Calculated properties

r2SCAN predicts that Hf2FePtBi2 (I-42d, no. 122) has a ΔEf of -0.40 eV/atom.
r2SCAN predicts that CoPdSb (P4/nmm, no. 129) has a mean atoms-in-molecules (AIM) charge on Co of -0.05 e, a mean atoms-in-molecules (AIM) charge on Pd of -0.25 e and a mean atoms-in-molecules (AIM) charge on Sb of 0.30 e.
r2SCAN gives CuTaNbTe4 (Pm, no. 6) an ε′(633 nm) of 9.7 and an absorptive part ε2 of the complex permittivity for 633 nm light of 7.1.
r2SCAN+rVV10 predicts that CsNp2S5 (Immm) has a modulus of the Np atomic spin moment with SO coupling of 2.59 μ_B and a net μ_spin (SOC) of 4.77 μB per formula unit.
r2SCAN+U+rVV10 shifted to the HSE06 gap predicts that RbAg2VBr6 (P1, no. 1) has an index of refraction at 589 nm almost perpendicular to the ab-plane of 1.93, an index of refraction at 589 nm along a principal axis tilted 13° from a of 2.02 and a refractive index at 589 nm for light polarized at 19° to b of 2.13.
r2SCAN predicts that Sc4Rh12P (Im-3m) has a mean atomic volume of 15.0 Å^3/atom.
r2SCAN gives Mg5Hg3 (P63/mcm, no. 193) a Hg 5d PDOS at EF (states/eV/Hg atom) of 0.006.
r2SCAN+rVV10 gives Eu2AsI (R-3m, no. 166) a reflectance at a wavelength of 450 nm of 25 %, a reflectance at a wavelength of 550 nm of 24 %, a reflectance at a wavelength of 633 nm of 23 % and a reflectance at a wavelength of 650 nm of 23 %.
r2SCAN predicts that LaCuAu (P-6m2, no. 187) has a La 5d PDOS at EF (states/eV/La atom) of 0.97, a La 4f PDOS at EF (states/eV/La atom) of 0.12, a Cu 3d PDOS at EF (states/eV/Cu atom) of 0.061 and an Au 5d PDOS at EF (states/eV/Au atom) of 0.057.
r2SCAN gives V2Pd8Si (Immm, no. 71) an EFG Vzz (V) of -1.85 ×10²¹ V/m², a quadrupole asymmetry parameter for vanadium of 0.46, a V quadrupolar coupling magnitude of 2.33 MHz, a max. NQR freq. (V) of 0.489 MHz, an EFG Vzz (Si) of 3.58 ×10²¹ V/m² and a quadrupole asymmetry parameter for silicon of 0.52.
r2SCAN gives ZrCoC (P-62m) a DOS at the Fermi level of 0.25 per eV per atom.
HSE06 gives EuGd2Te4 (P2/m, no. 10) a theoretical Eg (direct) of 0.58 eV.